First-principles data

HSE06 gives cubic tin in #217 a theoretical smallest direct band-gap energy Eg,dir of 1.25 eV and a mass per unit volume of 5.12 g/cm3. Measurements on Sn (body-centred tetragonal, I41/amd) find a density of 7.28 g/cm³. Measurements on Sn (α (gray tin), Fd-3m) find a band gap of 0.0 eV (zero-gap).
HSE06 gives orthorhombic ZrSn3O8 in #47 a theoretical smallest direct band-gap energy Eg,dir of 3.36 eV.